Q: What does r²SCAN+rVV10 give for a NiAl(001)/PbZr0.5Ti0.5O3(001)/NiAl(001) capacitor (P4mm film, Ni-terminated electrodes) under short-circuit boundary conditions (16 cation planes thick, ending in (Zr,Ti)O2 below and PbO above, ordered alloy, CsCl-type NiAl strained to fit the film, abrupt single-domain model, polarized away from the top interface, at the interface that the polarization points away from) (remark: not checked against measurements)?
A: The density of atomic contacts across the interface between film-side O and electrode-side Ni is 6.3 per nm², the minimum O(film)–Ni(electrode) interatomic distance d_min is 1.83 Å, the average length of interfacial contacts between O atoms of the film and Ni atoms of the electrode is 1.85 Å, the density of atomic contacts across the interface between film-side Pb and electrode-side Ni is 6.3 per nm², the minimum Pb(film)–Ni(electrode) interatomic distance d_min is 2.54 Å and the average length of interfacial contacts between Pb atoms of the film and Ni atoms of the electrode is 2.54 Å.

Task: estimate the r²SCAN+rVV10 result for a zero-bias MIM junction of FE Hf0.5Zr0.5O2(001) (Pca2_1) with Ni(111) on both sides (N = 8 cation planes, ordered solid solution, fcc Ni coherently strained to the film, abrupt single-domain slab, P measured from cubic Fm-3m fluorite, interface the polarization points away from) (remark: not checked against measurements).
Answer: density of atomic contacts across the interface between film-side O and electrode-side Ni 17.7 per nm², minimum O(film)–Ni(electrode) interatomic distance d_min 1.89 Å, average length of interfacial contacts between O atoms of the film and Ni atoms of the electrode 1.97 Å, density of atomic contacts across the interface between film-side Zr and electrode-side Ni 15.1 per nm², minimum Zr(film)–Ni(electrode) interatomic distance d_min 2.74 Å and average length of interfacial contacts between Zr atoms of the film and Ni atoms of the electrode 3.23 Å